Simulation summary

Within DFT-PBEsol, Sr2Pd2Bi3 (space group C2/m) is found to have an average volume per atom of 27 Å³ per atom. The (100) face of orthorhombic Eu1 Fe1 O3 (space group No. 62) (5.3 Å film) was studied in HISS (remark: not the ground state), where its largest atomic spin magnetic moment equals 5.986 μB.